We ran DFT-PBE on ordered Ba₀.₅Sr₀.₅ZrO₃ (space group Pmm2, No. 25) and found that its E_form is -3.26 eV atom⁻¹.
When ZrRuN₂ (space group P3̄m1, No. 164) is calculated with SevenNet-l3i5 (machine-learned potential), the E_form is -0.40 eV atom⁻¹.
We ran PET-OMat-S (machine-learned potential) on RuIrSi4 (space group R-3m) (remark: doubtful: it relaxed to a cell whose proportions differ from the given one's by over 8%) and found that its E_form is -0.40 eV atom⁻¹.
We ran LAK on Ag3Cu3GaSb (space group R3m) (remark: doubtful: it includes the strain energy of another functional's geometry) and found that its E_form is 0.18 eV atom⁻¹.
We ran rev-vdW-DF2 on Zr₄CoCu (space group I422, No. 97) (remark: doubtful: it includes the strain energy of another functional's geometry) and found that its E_form is -0.20 eV atom⁻¹.
We ran LAK on CdPbSSe (space group Pmm2) and found that its E_form is -0.68 eV atom⁻¹.
We ran optB88-vdW on CuIn₃ (space group Pm3̄m, No. 221) (remark: doubtful: it includes the strain energy of another functional's geometry) and found that its E_form is 0.20 eV atom⁻¹.
When PtCu₂Al (space group Cmmm, No. 65) is calculated with SevenNet-l3i5 (machine-learned potential), the E_form is -0.35 eV atom⁻¹.
We ran PW91 on SrVO₂Se (space group P4/mmm, No. 123) (remark: doubtful: it includes the strain energy of another functional's geometry) and found that its E_form is -1.84 eV atom⁻¹.
We ran DFT (LDA) on LaSi₂NbO₈ (space group I4̄m2, No. 119) (remark: doubtful: it includes the strain energy of another functional's geometry) and found that its E_form is -3.10 eV atom⁻¹.
When Nb3W3Co6Ag (space group Cm) is calculated with AM05 (remark: doubtful: it includes the strain energy of another functional's geometry), the E_form is 0.01 eV atom⁻¹.
We ran PBE+U on LiMnInF₆ (space group P321, No. 150) and found that its E_form is -2.96 eV atom⁻¹.